DFT results

LAK on r2SCAN geometries gives an O atom (neighbours In at 2.09 Å (which has 5 O), In at 2.16 Å (5 O), In at 2.23 Å (5 O), In at 2.25 Å (6 O); 2.48 Å from the defect) at an O vacancy holding one H (charge +1; as H on metal; the missing O was bonded to 3 In and 1 Zn; nearest metals Zn at 2.0 Å, In at 2.1 Å, In at 2.2 Å, In at 2.8 Å and In at 3.5 Å) in non-crystalline In-Zn oxide of metal composition In:Zn = 2:1 (remark: such values missed their lab check; a learned potential made the glass) a ¹⁷O C_Q of -1.75 MHz and a ηQ of 0.61.